Simulation summary

compound  space group  case  functional  remark  result
dissociation of MoO2(NH3)Br* into MoO2Br* and NH3* on Mo/N-terminated β-Mo2N(001)  -  -  harmonic transition-state theory on rev-vdW-DF2  this method missed its lab check on barriers  log10 of the forward rate constant in s⁻¹ (200 °C) 5.5; log10 of the forward rate constant in s⁻¹ (300 °C) 6.7; log10 of the forward rate constant in s⁻¹ (400 °C) 7.6
the aqueous cleavage of the Zn-O bond of Zn(OH)(H2O)2-OIn(OH)2(H2O) (a cluster model of an oxide of In, Ga, Zn or Sn, such as IGZO or ITO) by H3PO4  -  3 further explicit waters, etchant at 1 mol/L, a path on which the metal first binds the new group  ωB97M-V/SMD//B3LYP-D4  this method missed its lab check; includes the metal's uptake of water; the metal may hold too few waters; forms with a further bridge, which can be much lower, were left out  electronic energy of the reactant complex relative to the separated reactants -132.3 kJ/mol; electronic energy of the first transition state relative to the separated reactants (Zn-O forms) -129.6 kJ/mol; electronic energy of the intermediate relative to the separated reactants (with the bond whole and a new group other than water on the metal) -163.9 kJ/mol; electronic energy of the second transition state relative to the separated reactants (Zn-O breaks) -119.1 kJ/mol; electronic energy of the product complex relative to the separated reactants -141.4 kJ/mol
amorphous Ga2O3 (a-Ga2O3)  -  Ga atom (bonded to 4 O; 3.39 Å from the defect) at interstitial H (charge +1; as a hydroxyl; nearest metals Ga at 2.4 Å, Ga at 2.5 Å, Ga at 3.0 Å, Ga at 3.3 Å and Ga at 3.4 Å)  LAK on r2SCAN geometries  such values missed their lab check; a learned potential made the glass  quadrupole coupling C_Q of ⁷¹Ga 21.1 MHz
aqueous cleavage of the Si-O bond of Si(OH)3-OAl(OH)3⁻ (a cluster model of a silicate of Al) by HF with H3O⁺  -  3 additional explicit water molecules, 1 M preassociated etchant, associative pathway  LC-ωPBE-D3(BJ)/SMD//B3LYP-D4  this method missed its lab check; includes the metal's uptake of water; the metal may hold too few waters; forms with a further bridge, which can be much lower, were left out  Gibbs energy of the reactant complex relative to the separated reactants (25 °C) -41.7 kJ/mol; Gibbs energy of the first transition state relative to the separated reactants (Si-F forms, 25 °C) 14.6 kJ/mol; Gibbs energy of the first intermediate relative to the separated reactants (adduct, 25 °C) 1.8 kJ/mol; Gibbs energy of the second intermediate relative to the separated reactants (adduct, 25 °C) -15.0 kJ/mol; Gibbs energy of the third transition state relative to the separated reactants (H transfer, 25 °C) 2.0 kJ/mol; Gibbs energy of the third intermediate relative to the separated reactants (adduct, 25 °C) -2.0 kJ/mol
H at the coincidence interface of Ru(0001) with two sheets of graphene  -  most stable interstitial site, one solute atom per 0.82 nm², matched at 13:16 surface cells, rotated by 13.9°, graphene strained by -1% and -1%  r2SCAN+rVV10  not checked against measurements; an idealized interface, with no sites tried inside the graphene  segregation energy from an interstitial site in bulk Ru (negative if bound) -0.49 eV
Ir(111) with a terrace Cl coverage of 5.9 nm⁻²  -  etch step *IrCl3 + *Cl → IrCl4(g) (the Ir is an adatom, and takes Cl from the terrace), 1.02 nm² slab cell  r2SCAN+rVV10  not checked against measurements  activation barrier 0.49 eV; reverse barrier (from the adsorbed products) 0.05 eV
amorphous HfO2 with a surface OH concentration of 6.7 per nm²  -  reaction O-H* + MoO2Cl2 → O-MoO2Cl* + HCl (first ligand exchange), in-plane supercell area 1.19 nm²  r2SCAN+rVV10  one patch of a glass that a learned potential made; other bonds change too  zero-point correction to the reaction energy (from the separated reactants to the separated products) -0.12 eV
clean Ru(0001)  -  ordered monolayer of the carboxylic acid C13H10O2 (R-COOH → RCOO* + ½ H2, R = biphenyl-4-yl), molecular coverage 3.17 nm⁻², 1 per periodic cell  optB88-vdW on rev-vdW-DF2 geometries  not checked against measurements  reaction energy per molecule (from the uncoated surface and the gas, negative if favourable) -2.15 eV
Si  -  point defect N_Si, spin state with total moment 0 μB for defect charge +1 and 1 μB for defect charge 0  HSE06 + one-dimensional multiphonon theory  the carrier changes its orbital on the way; such values missed their lab check badly, and real capture can be far faster  direct multiphonon capture cross-section at 300 K (hole capture at charge 0) 1e-14 cm²; direct multiphonon capture cross-section at 150 K (hole capture at charge 0) 1.4e-14 cm²; direct multiphonon capture cross-section at 450 K (hole capture at charge 0) 7.9e-15 cm²; direct multiphonon capture coefficient at 300 K (hole capture at charge 0) 1.6e-07 cm³/s; activation energy of the capture cross-section near 300 K (hole capture at charge 0) -0.01 eV
copper at the coincidence-lattice interface of rhodium (111) with the oxygen-terminated (0001) face of α-quartz SiO2  -  area per solute 0.81 nm², supercell with 13:4 surface cells, rotation angle 13.9°, in-plane strains in SiO2 of -1.5% and -1.5%  r2SCAN meta-GGA  not checked against measurements; an idealized interface, with no sites tried inside the SiO2; the host has moments that may be an artifact; the fracture surfaces are metastable; the bare oxygen-rich face may have a lower form  free-surface segregation energy from a substitutional site in bulk Rh (negative if bound) (solute on the Rh fracture surface) -1.08 eV
the reaction 9 CoSi2(s) + CoCp(CO)2(g) → 10 CoSi(s) + SiO2(s) + 7 SiC(s) + 5/2 H2(g)  -  -  rev-vdW-DF2  this method missed its lab check, putting depositions too far uphill  electronic reaction energy -9.93 eV; reaction free energy with each gas at 1 bar (200 °C) -10.20 eV; reaction free energy with each gas at 1 bar (300 °C) -10.16 eV; reaction free energy with each gas at 1 bar (400 °C) -10.11 eV
Ta  Im-3m  freestanding 0.7-nm-thick (110)-oriented thin film, 3 atomic layers thick, top surface covered by an ordered oxygen overlayer at 6.5 atoms nm⁻², T = 300 K, current ∥ [1-1-1]  PBEsol on rescaled r2SCAN geometries  not checked against measurements  ballistic conductance per width 8.39 G₀/nm; ballistic conductance per cross-sectional area 0.934 ×10¹⁵ S/m²; ratio to the bulk's ballistic conductance per area 0.519; ratio to the bulk's conductivity (at the same constant relaxation time) 0.280; ratio to the clean film's ballistic conductance (along the same crystal direction) 0.641
amorphous indium gallium zinc oxide with an atomic ratio of In:Ga:Zn = 4:2:3  -  O atom (bonded to 2 In and 1 Ga; to 1 In, 1 Ga and 1 Zn without the defect; 3.36 Å from the defect) at interstitial H (charge +1; as a hydroxyl; nearest metals Zn at 2.5 Å, In at 2.6 Å, Ga at 2.6 Å, In at 3.3 Å and Ga at 3.4 Å)  r2SCAN meta-GGA  such values missed their lab check; a learned potential made the glass; includes a lasting rearrangement of the glass  quadrupole coupling C_Q of ¹⁷O 5.60 MHz; field-gradient asymmetry η 0.47
Ca-substituted polar orthorhombic ZrO2 with Ca on 3.12% of cation sites and 1.56% of the O sites vacant to compensate it  -  (111) film under +2% biaxial strain, one quasirandom Zr31CaO63 supercell, lowest of the unconstrained polarization-reversal paths found, 32 f.u. reversed  r2SCAN+rVV10  -  volume per cation site (at the transition state) 34.48 Å³; calculated band gap (at the transition state) 4.29 eV
gaseous GaMe(AsH3)  -  name: (arsine)(methyl)gallium  ωB97M-V//ωB97X-D3(BJ)  more diffuse functions might bind the anion more; the ion is at best metastable  Ga 4p share of the extra electron's orbital in the relaxed anion 73 %; H 1s share of the extra electron's orbital in the relaxed anion 13 %; As 4p share of the extra electron's orbital in the relaxed anion 8 %; share of the extra electron's orbital in the relaxed anion that lies outside the free atoms' occupied shells 6 %; root-mean-square radius of the extra electron's orbital in the relaxed anion 2.7 Å
hydroxylated monoclinic ZrO2(-111) surface (4.5 bridging OH/nm²)  -  surface O atom (bonded to Zr, and to Hf of the adsorbate; 0.4 Å above the adsorbate-free surface's top heavy atom) beside the adsorbed product of the step O-H* + O-Hf(C5H5)(NMe2)2* → (O)2Hf(C5H5)(NMe2)* + HNMe2 (earlier: HfCp(NMe2)3 binds at O-H and loses NMe2 as HNMe2), adsorbate coverage of 0.75 per nm²  r2SCAN+rVV10  the product may have lower forms  bond length O-Zr 2.03 Å; bond length O-Hf (to the adsorbate) 1.90 Å